Calculated properties

We ran PET-OMAD-S+D3(BJ) (machine-learned potential) on OsO2F4 (P61, No. 169) (remark: without LO-TO splitting) and found that its ω_max(Γ) is 1008 cm-1.

When Ag5ZrSc4 (P4/mmm, No. 123) is calculated with DFT (PBEsol) (remark: without LO-TO splitting), the ω_max(Γ) is 218 cm-1.

When ZnAgSbO4 (I-4, No. 82) is calculated with SevenNet-0 (machine-learned potential) (remark: without LO-TO splitting), the ω_max(Γ) is 698 cm-1.

We ran hybrid DFT (HSE06) on Ba2RuZnN (P4/mmm) (remark: without LO-TO splitting) and found that its ω_max(Γ) is 641 cm-1.

When iron digermanide (C2/m, No. 12) is calculated with DFT (PBEsol) (remark: without LO-TO splitting), the ω_max(Γ) is 347 cm-1.

We ran PET-OMAD-S (machine-learned potential) on Li2ZnSi (F-43m) (remark: without LO-TO splitting) and found that its ω_max(Γ) is 400 cm-1.

When Ni6TiSi (P4/mmm, No. 123) is calculated with DFT (PBEsol) (remark: without LO-TO splitting), the ω_max(Γ) is 321 cm-1.

When C6H4S4 (P21/c, No. 14) (pressure: 6 GPa) is calculated with r2SCAN+D3(BJ) (remark: without LO-TO splitting), the ω_max(Γ) is 3267 cm-1.

We ran PET-OMat-S (machine-learned potential) on InNb15 (Pm-3m, No. 221) (remark: without LO-TO splitting) and found that its ω_max(Γ) is 219 cm-1.

We ran MEAM (force field) on AgCu (R-3m) (remark: without LO-TO splitting) and found that its ω_max(Γ) is 212 cm-1.

We ran SevenNet-l3i5 (machine-learned potential) on Ta2VSiC4 (R3m, No. 160) (remark: without LO-TO splitting) and found that its ω_max(Γ) is 707 cm-1.

When Sn6Ge5C (P3m1, No. 156) is calculated with PET-MAD-S 1.6 (machine-learned potential) (remark: without LO-TO splitting), the ω_max(Γ) is 545 cm-1.

When Zn4SSeTe2 (C2/m) is calculated with SevenNet-0 (machine-learned potential) (remark: without LO-TO splitting), the ω_max(Γ) is 167 cm-1.

We ran PET-OMAD-S (machine-learned potential) on BiCd2Cl (R3m, No. 160) (remark: without LO-TO splitting) and found that its ω_max(Γ) is 160 cm-1.

When Al3Co3Ti2 (P4mm, No. 99) is calculated with MACE-MPA-0 (machine-learned potential) (remark: without LO-TO splitting), the ω_max(Γ) is 350 cm-1.

We ran DFT (PBEsol) on PbPt5P (P4/mmm, No. 123) (remark: without LO-TO splitting) and found that its ω_max(Γ) is 347 cm-1.

We ran DFT (PBEsol) on InScGe (Cmcm, No. 63) (remark: without LO-TO splitting) and found that its ω_max(Γ) is 226 cm-1.

We ran PET-OMAD-S (machine-learned potential) on AlGaIn2Sb4 (P3m1, No. 156) (remark: without LO-TO splitting) and found that its ω_max(Γ) is 300 cm-1.

When Mn2Sr2CP2 (C2/m, No. 12) is calculated with PET-OMat-S (machine-learned potential) (remark: without LO-TO splitting), the ω_max(Γ) is 666 cm-1.

We ran DFT (r2SCAN) on Y3NbO7 (Cmcm) (remark: without LO-TO splitting) and found that its ω_max(Γ) is 905 cm-1.

We ran PET-OMat-S (machine-learned potential) on GeTa4C4Sn (I-4, No. 82) (remark: without LO-TO splitting) and found that its ω_max(Γ) is 677 cm-1.

When Ga3Ir5 (Cmmm, No. 65) is calculated with MACE-MPA-0 (machine-learned potential) (remark: without LO-TO splitting), the ω_max(Γ) is 227 cm-1.

We ran rVV10 on CoTaSe5 (Cmcm, No. 63) (remark: without LO-TO splitting) and found that its ω_max(Γ) is 238 cm-1.

When C6H4BrNO (P21, No. 4) (pressure: 1 GPa) is calculated with rVV10 (remark: without LO-TO splitting), the ω_max(Γ) is 3162 cm-1.